First-principles data

Q: What does DFT-LDA give for BaZnAsF (P4/nmm, No. 129) (remark: doubtful: the gap is so narrow that the bands may be crossed or inverted)?
A: The theoretical lowest direct band-gap energy E_dir is 0.138 eV.

Task: estimate the EV93 result for K₂AuLiS₂ (C2/m, No. 12).
Answer: theoretical lowest direct band-gap energy E_dir 2.612 eV

Q: What does HSEsol give for Cu₂HgSnSTe₃ (Cm, No. 8) (remark: doubtful)?
A: The theoretical lowest direct band-gap energy E_dir is 0.451 eV.

Task: estimate the HSE result for HfTi₂S₂Se₄ (P3m1, No. 156) (remark: doubtful).
Answer: theoretical lowest direct band-gap energy E_dir 0.455 eV

Q: What does DD-r2SCANH give for Ba₂CdSe₂F₂ (P-4m2, No. 115)?
A: The theoretical lowest direct band-gap energy E_dir is 3.736 eV.

Task: estimate the mBJ result for MgZn₄Se₄Te (Imm2, No. 44).
Answer: theoretical lowest direct band-gap energy E_dir 2.489 eV

Task: estimate the GGA-PBEsol result for NaYO2 (P63/mmc) (-1% uniaxial strain along [11-20]).
Answer: theoretical lowest direct band-gap energy E_dir 4.110 eV

Task: estimate the GGA-PBEsol result for LaTiBiO₆ (P312, No. 149) (using the LaZrBiO₆ cell parameters).
Answer: theoretical lowest direct band-gap energy E_dir 1.617 eV

Task: estimate the DFT-LDA result for GaAl3As3Bi (Pmm2).
Answer: theoretical lowest direct band-gap energy E_dir 0.303 eV

Task: estimate the HSE result for RbK₂TlBr₄ (P2/m, No. 10) (+2.4% isotropic strain within the (001) plane).
Answer: theoretical lowest direct band-gap energy E_dir 4.693 eV

Q: What does r²SCAN give for ordered Sc₀.₆Al₀.₄N (I4/mmm, No. 139)?
A: The theoretical lowest direct band-gap energy E_dir is 0.710 eV.

Q: What does HSE give for Ag₂Cu₂TiS₄ (I-42m, No. 121)?
A: The theoretical lowest direct band-gap energy E_dir is 2.845 eV.